First-principles data

The etch step (*NH)(*O)2SiF + HF(g) + NH3(g) → (*O)2SiF2···*NH2 + NH3(g) (HF adding across the Si-N back bond, with NH3 as the proton's relay; NH in place of one of the site's O neighbours) on α-cristobalite SiO2(101) with a single-silanol density of 4.9 × 10^14 cm⁻² (1.63 nm² surface cell) was studied in ωB97M-V//r2SCAN+rVV10 with a CCSD(T) cluster correction (remark: r2SCAN+rVV10 missed its lab check on barriers; a higher saddle may lie on the way; the saddle covers only a later part of the step), where its activation energy from the adsorbed state equals 0.56 eV, its transition-state energy vs. reactants at infinite separation equals -0.72 eV and its max_(i<j) (Ej − Ei) along the reaction path, including desorption equals 0.83 eV.
The reaction O-Ta(NMe2)4* + H2O → O-Ta(NMe2)3(OH)* + HNMe2 (co-reactant's ligand exchange; following O-H* + Ta(NMe2)5 → O-Ta(NMe2)4* + HNMe2; the grafted Ta is bonded to one O and one OH of the surface) on hydroxylated monoclinic HfO2(-111) with 2.3 terminal and 2.3 bridging OH/nm² (1.31 nm² surface cell) was studied in rev-vdW-DF2//r2SCAN+rVV10 (remark: r2SCAN+rVV10 missed its lab check on barriers; a barrierless path may exist; the barrier may be largely the molecule's release from another site), where its activation energy from the adsorbed state equals 1.26 eV, its saddle-point energy relative to the separated reactants equals 0.35 eV and its reverse activation energy from the adsorbed products equals 0.56 eV.
The etch step (*N)2(*NH)Si(NH2) + HF(g) + H2O(g) → (*N)2SiF(NH2)···*NH2 + H2O(g) (HF adding across the Si-N back bond (to *NH), with H2O as the proton's relay) on β-Si3N4(0001) with 6.0 NH2 and 6.0 NH per nm² (1.50 nm² cell) was studied in rev-vdW-DF2//r2SCAN+rVV10 (remark: r2SCAN+rVV10 missed its lab check on barriers; a lower path may exist), where its activation energy from the adsorbed state equals 1.27 eV, its transition-state energy vs. reactants at infinite separation equals -0.09 eV and its Ea,reverse relative to an intermediate equals 0.63 eV.
Within rev-vdW-DF2//r2SCAN+rVV10, the reaction Ga(C2H5)3(g) → Ga(C2H5)2* + C2H5* (dissociative adsorption; Ga(C2H5)2 goes to the As atom and C2H5 to the In atom) at a threefold atom at the trench's edge and the dimer atom that it bears (bare In and bare As) on clean InAs(001)-β2(2×4) (2.96 nm² cell) (remark: r2SCAN+rVV10 missed its lab check on barriers) is found to have an activation energy from the adsorbed state of 0.03 eV, a saddle-point energy relative to the separated reactants of -0.74 eV, a reverse barrier of 0.39 eV and an Ea,overall (largest energy increase from any state to a later one) of 0.03 eV.
The reaction Br* + H* → HBr(g) (recombinative desorption) at facing atoms of two dimer rows (Ge-Br and Ge-H) on otherwise bare Ge(001)-(2×1) (2.56 nm² surface cell) was studied in HSE06-D3(BJ)//r2SCAN+rVV10 (remark: r2SCAN+rVV10 missed its lab check on barriers; no saddle was found), where its activation barrier equals 1.79 eV.
Within RPBE//r2SCAN+rVV10, the reaction TiCl3* → TiCl2* + Cl* (further dissociation; following TiCl4 → TiCl3* + Cl*; the grafted Ti is bonded to three Ru of the surface) on bare Ru(0001) facet (1.01 nm² surface cell) (remark: not checked against measurements; a higher saddle may lie on the way; the forward barrier counts from a state in which a bond has already changed; the saddle covers only a later part of the step; the starting surface has a lower form) is found to have a reaction barrier, largest energy increase from a minimum to a saddle of 0.12 eV.
The reaction Si-O + H2O → Si-OH + H-O of one molecule with one Si-O bond in a-TiSi2O6 (attack on Si in one SiO4 unit, breaking a representative 1.61 Å bond to the O that bridges 1 Si and 1 Ti at 139°) was studied in rev-vdW-DF2 on r2SCAN+rVV10 geometries (remark: barely checked against measurements; a learned potential made the glass; other bonds change too; probably about 0.2 eV too low, to judge by coupled cluster on molecules; the search is unsure in glasses with a metal; the attacked bond doesn't fully break; a higher saddle may lie on the way), where its transition-state energy above the molecule's lowest state beside the bond equals 1.27 eV.
The ligand transfer F* + SiCl3(CH3) → Cl* + SiFCl2(CH3), which hands Cl to a top Sc atom (originally bonded to 5 F) on ScF3(100) at its fivefold site (1.62 nm² cell) was studied in rev-vdW-DF2//r2SCAN+rVV10 (remark: r2SCAN+rVV10 missed its lab check on barriers; the barrier may be largely the molecule's release from another site), where its activation energy from the adsorbed state equals 0.35 eV, its transition-state energy vs. reactants at infinite separation equals -0.30 eV and its reverse activation energy from the adsorbed products equals 0.39 eV.
The reaction Si-H + H2S → Si-SH + H2 of one molecule with one Si-H bond in hydrogenated a-Si containing 10 atomic percent hydrogen (represented by H12Si108) (average of 3 typical bonds) was studied in rev-vdW-DF2 on r2SCAN+rVV10 geometries (remark: barely checked against measurements; a learned potential made the glass; probably about 0.2 eV too low, to judge by coupled cluster on molecules; at some sites it includes the molecule's move from another atom, where it may react more easily), where its transition-state energy above the molecule's lowest state beside the bond equals 1.31 eV.
Within r2SCAN+rVV10, the reaction O-H* + BEt3 → O-BEt2* + C2H6 (first ligand exchange) on hydroxylated α-Al2O3(0001) slab carrying 15.3 bridging OH groups per square nanometre (1.37 nm² supercell) (remark: this method missed its lab check on barriers; a higher saddle may lie on the way; other bonds change too) is found to have an activation energy from the adsorbed state of 1.64 eV, a relative energy of the TS (separated reactants = 0) of 0.84 eV, a reverse activation energy relative to the adsorbed products of 2.38 eV and an effective activation barrier E_eff (maximum height of any state above any preceding state, desorption included) of 1.64 eV.
The reaction Br* + H* → HBr(g) (recombinative desorption) at the two atoms of one dimer (Ge-Br and Sn-H) on Ge(001)-(2×1):Cl surface, apart from the reacting sites (2.56 nm² surface cell) was studied in HSE06-D3(BJ)//r2SCAN+rVV10 (remark: r2SCAN+rVV10 missed its lab check on barriers), where its activation barrier equals 1.37 eV, its reverse activation energy from the adsorbed products equals 0.31 eV and its ΔE‡_overall, largest rise from any state to a subsequent one, desorption step included equals 1.72 eV.
Within r2SCAN+rVV10, the etch step (*Si)3CH + F(g) → (*Si)3C• + HF(g) (F• taking H) on 4H-polytype SiC(000-1) with one H atom bonded to each outermost C (0.98 nm² surface cell) (remark: this method missed its lab check on barriers; no saddle was found; on the hexagonally stacked one of this polytype's two terraces; semilocal DFT tends to lower or remove radicals' barriers; the barrier from the intact adsorbed state is unknown) is found to have an activation barrier from the start of the path of 0.00 eV and a max_(i<j) (Ej − Ei) along the reaction path, including desorption of 0.45 eV.
Within rev-vdW-DF2//r2SCAN+rVV10, the etch step Cl(g) → Cl (on its neighbour Si), with none of the surface's bonds parted (the first reaction of Cl• near the Ge-Si back bond of (*Si)2(*SiCl)GeCl) on Si0.5Ge0.5(100)-(2×1), with one Cl on each dimer atom (near the site: one Si atom starts bonded to Si at 2.35, Ge at 2.38, Ge at 2.40, Ge at 2.40 Å, 1.22 nm² cell) (remark: r2SCAN+rVV10 missed its lab check on barriers; another bond may react more easily; its electronic state is in doubt; one random arrangement of the alloy; semilocal DFT tends to lower or remove radicals' barriers; the etchant has already bound at the start; the saddle may be that of another motion) is found to have an activation barrier from the start of the path of -0.01 eV.
Within RPBE//r2SCAN+rVV10, the reaction C2H5* + H* → C2H6(g) (recombinative desorption) at an adatom and the nearest rest atom (N-C2H5 and In-H) on (2×2) N-adatom reconstruction of InN(0001) (otherwise H-covered) (1.30 nm² surface cell) (remark: r2SCAN+rVV10 missed its lab check on barriers) is found to have an activation barrier of 3.62 eV and a reverse activation energy from the adsorbed products of 2.51 eV.
Within rev-vdW-DF2//r2SCAN+rVV10, the etch step (*Si)SiCl3 → *SiCl + SiCl2(g) (SiCl2 leaving; once the site has reacted with 2 HCl) on Si(110) with a monolayer of H (one on each outermost Si atom) (1.25 nm² surface cell) (remark: r2SCAN+rVV10 missed its lab check on barriers; a higher saddle may lie on the way; a lower path may exist; other bonds change too) is found to have an energy barrier of 0.74 eV.
Within ωB97M-V//r2SCAN+rVV10, the ligand transfer O* + GeF4 → O-GeF3* + F*, which hands F to a top Mo atom (originally bonded to 6 O) on pristine α-MoO3(010) (1.29 nm² surface cell) (remark: not checked against measurements; the slab may be too thin) is found to have an activation energy from the adsorbed state of 0.92 eV, a transition-state energy vs. reactants at infinite separation of 0.55 eV, a reverse barrier of 0.13 eV and an Ea,overall (largest rise from any state to a later one) of 0.92 eV.
Within HSE06-D3(BJ)//r2SCAN+rVV10, the ligand transfer F* + SOCl2 → Cl* + SOFCl, which hands Cl to a top In atom (originally bonded to 3 O and 3 F) on F-covered bixbyite In2O3(111) with 3.4 F atoms per nm² (1.78 nm² surface cell) (remark: r2SCAN+rVV10 missed its lab check on barriers; a higher saddle may lie on the way; the barrier may be largely the molecule's release from another site; the reagent may bind far more strongly at the surface's O) is found to have an activation energy from the adsorbed state of 1.34 eV.
The etch step (*C)3CH + HCl(g) → (*C)3CCl + H2(g) (HCl replacing H) on diamond(111), with one H on each top C atom (0.88 nm² cell) was studied in RPBE//r2SCAN+rVV10 (remark: r2SCAN+rVV10 missed its lab check on barriers; the saddle may be that of another motion), where its activation energy from the adsorbed state equals 2.74 eV, its relative TS energy (separated reactants = 0) equals 2.78 eV, its reverse activation energy relative to the adsorbed products equals 1.77 eV and its ΔE_overall (maximum of later-state minus earlier-state energy, incl. desorption) equals 2.78 eV.
The reaction H2(g) + Cl* → H* + HCl(g) (exchange with a surface group; the molecule's H atom bonds to the surface group's Cl atom, and the rest of the molecule stays on the surface) at a surface Ga atom on otherwise adsorbate-free GaN(10-10) surface (neighbouring N atom carrying H, lateral cell area 1.32 nm²) was studied in rev-vdW-DF2//r2SCAN+rVV10 (remark: not checked against measurements; the products lie above the transition state; the saddle covers only part of the step), where its activation energy from the adsorbed state equals 0.57 eV, its saddle-point energy relative to the separated reactants equals 0.44 eV and its ΔE‡_overall, largest rise from any state to a subsequent one, desorption step included equals 1.27 eV.
Within rev-vdW-DF2//r2SCAN+rVV10, the ligand transfer F* + Al(CH3)3 → CH3* + AlF(CH3)2, which hands CH3 to a top La atom (originally bonded to 9 F; already with 1 CH3 in place of as many F) on LaF3(0001) surface (1.33 nm² surface cell) (remark: r2SCAN+rVV10 missed its lab check on barriers; a higher saddle may lie on the way; a lower path may exist) is found to have an activation energy from the adsorbed state of 1.59 eV, a transition-state energy vs. reactants at infinite separation of 0.38 eV and a reverse activation energy from the adsorbed products of 0.35 eV.
Within PBE0-D3(BJ) on r2SCAN+rVV10 geometries, the reaction Zr-O + HBr → Zr-Br + H-O of one molecule with one Zr-O bond in amorphous ZrO2 (at the bond with the lowest transition state found) (remark: barely checked against measurements; a learned potential made the glass; probably about 0.2 eV too low, to judge by coupled cluster on molecules; the search is unsure in glasses with a metal; the molecule may have easier ways to react) is found to have a transition-state energy above the molecule's lowest state beside the bond of 0.07 eV.
The reaction WF6 → WF5* + F* (dissociative adsorption) on bare Re(0001) (1.05 nm² cell) was studied in rev-vdW-DF2//r2SCAN+rVV10 (remark: r2SCAN+rVV10 missed its lab check on barriers; a barrierless path may exist; a higher saddle may lie on the way; the saddle covers only a later part of the step), where its Ea (relative to the path's starting point) equals 0.02 eV, its saddle-point energy relative to the separated reactants equals -0.63 eV and its Ea,overall (largest energy increase from any state to a later one) equals 0.02 eV.
Within r2SCAN+rVV10, the ligand transfer O* + Hacnac → O-H* + acnac* (acnac = 4-iminopent-2-en-2-olate), which hands acnac to a top Y atom (originally bonded to 5 O) on clean Y2O3(111), bixbyite (D5_3) structure (1.94 nm² surface cell) (remark: not checked against measurements; the ligand ends on another atom) is found to have an activation energy from the adsorbed state of 0.06 eV, a transition-state energy vs. reactants at infinite separation of -1.86 eV, a reverse barrier of 0.62 eV and an Ea,overall (largest rise from any state to a later one) of 0.06 eV.
The ligand transfer O* + TaF5 → O-TaF4* + F*, which hands F to a top Mg atom (originally bonded to 5 O) on bare MgO(100) surface (1.41 nm² surface cell) was studied in ωB97M-V//r2SCAN+rVV10 (remark: not checked against measurements; a higher saddle may lie on the way; a lower path may exist; the saddle may be that of another motion), where its activation energy from the adsorbed state equals 2.82 eV, its transition-state energy vs. reactants at infinite separation equals -0.49 eV and its reverse barrier equals 0.11 eV.